Calculations on aluminum substituting for indium near the interface of amorphous HfO2 on amorphous In3GaZn2O8 (3.3 Å into the amorphous In3GaZn2O8 from interface 1) with HISS (remark: one site in one model; includes a wider rearrangement of the stack; the same calculation in HSE06 missed its lab check) yield a +2/0 trap level above the valence band edge of amorphous In3GaZn2O8 of 1.20 eV.